First-principles data

crystal & space group & case & theory & remark & result \\
\hline
NbTi$_5$C$_6$(010) & No. 12 & 13.8 Å thick film & r²SCAN & - & near-Fermi-level density of states (DOS, window half-width ≈ 0.2 eV) 0.277 states/eV per atom \\
WPd$_2$(100) & No. 71 & 4.1 Å thick film & rMS-RPBEl & doubtful & near-Fermi-level density of states (DOS, window half-width ≈ 0.2 eV) 1.120 states/eV per atom \\
Mg$_3$RhCu$_2$(10-10) & No. 164 & 11.4 Å thick film & BEEF-vdW & doubtful & near-Fermi-level density of states (DOS, window half-width ≈ 0.2 eV) 0.383 states/eV per atom \\
Ti$_4$RhAg & - & slab model of the (110) surface, thickness of about 8 Å, with substitution of the outermost Rh by Au & PBEsol & - & near-Fermi-level density of states (DOS, window half-width ≈ 0.2 eV) 0.875 states/eV per atom; spin polarization near the Fermi level 14.39 %; largest local spin magnetic moment μ$_{spin}$ 0.870 Bohr magnetons \\